Calculated properties

When the (010) surface plane of monoclinic cadmium zinc telluride (Cd₂ZnTe₃) [Cc, monoclinic] is calculated with r2SCAN+rVV10, the ionization potential is 5.50 eV.